In2Ba2O5 (space group Ima2, #46), +2% uniaxial strain parallel to [100] by GGA-PBEsol => longest In bond length in the first coordination shell 2.345 angstrom, average lateral strain -0.761 %
AlGaIn2O6 (space group Cm, #8), biaxial ε∥ = -2%, (001) plane by GGA-PBEsol => longest In bond length in the first coordination shell 2.446 angstrom, εzz (z normal to the (001) plane) 1.116 %